{"formula": "SiH2(NEt2)2 adsorbed on bare GaN(10-10)", "case": "coverage 0.55 per nm², intact", "xc": "r²SCAN+rVV10", "remark": "partly dissociated, with a bond stretched by over 18%", "net Bader charge on the adsorbate [e]": 0.29, "vacuum level shift on adsorption [eV]": -0.72}